{"formula": "Lu2CrSbO7", "sg": "C2/c", "xc": "r2SCAN+U", "remark": "the magnetic order is undecided", "net spin moment [Bohr magnetons per atom]": 0.27}
{"formula": "Ag₂BiNi₂V₂O₁₂As", "sg": "I4₁/acd, tetragonal", "xc": "r2SCAN+U", "net spin moment [Bohr magnetons per atom]": 0.00}
{"formula": "In₃Se₂S₂", "sg": "R3̄m, rhombohedral", "xc": "r2SCAN+rVV10", "net spin moment [Bohr magnetons per atom]": 0.00}
{"formula": "ordered K₁.₅Na₁.₅Ni₂O₄", "sg": "P1, triclinic", "xc": "DFT-r2SCAN", "remark": "the magnetic order is undecided", "net spin moment [Bohr magnetons per atom]": 0.11}
{"formula": "rubidium manganese nitride (RbMnN₂)", "sg": "Fd3̄m, cubic", "xc": "DFT-r2SCAN", "net spin moment [Bohr magnetons per atom]": 0.00}
{"formula": "Hf₃NH₃", "sg": "R3m, rhombohedral", "xc": "DFT-r2SCAN", "net spin moment [Bohr magnetons per atom]": 0.00}
{"formula": "BaSi7P10", "sg": "P1", "xc": "DFT-r2SCAN", "net spin moment [Bohr magnetons per atom]": 0.00}
{"formula": "V₃SiB₄", "sg": "Pmmm, orthorhombic", "xc": "DFT-PBEsol", "net spin moment [Bohr magnetons per atom]": 0.00}
{"formula": "radium technetium oxide (RaTcO₃)", "sg": "R3̄m, rhombohedral", "xc": "DFT-r2SCAN", "net spin moment [Bohr magnetons per atom]": 0.00}
{"formula": "potassium copper zinc antimonide (K₂CuZnSb₂)", "sg": "P6̄m2, hexagonal", "xc": "r2SCAN+rVV10", "net spin moment [Bohr magnetons per atom]": 0.00}
{"formula": "BeAl2S4", "sg": "Pnma", "xc": "r2SCAN+rVV10", "net spin moment [Bohr magnetons per atom]": 0.00}
{"formula": "sodium manganese aluminum fluoride (Na₅Mn₂AlF₁₂)", "sg": "P2₁/c, monoclinic", "xc": "r2SCAN+U", "net spin moment [Bohr magnetons per atom]": 0.00}
{"formula": "AlSbSe₃", "sg": "Cmc2₁, orthorhombic", "xc": "rev-vdW-DF2", "net spin moment [Bohr magnetons per atom]": 0.00}
{"formula": "La6MgIn", "sg": "P4/mmm", "xc": "DFT-r2SCAN", "remark": "the magnetic order is undecided", "net spin moment [Bohr magnetons per atom]": 0.03}
{"formula": "CsGaTe2", "sg": "C2/c", "xc": "vdW-DF-cx", "net spin moment [Bohr magnetons per atom]": 0.00}
{"formula": "indium arsenide (InAs)", "sg": "R3m, rhombohedral", "xc": "r2SCAN+rVV10", "net spin moment [Bohr magnetons per atom]": 0.00}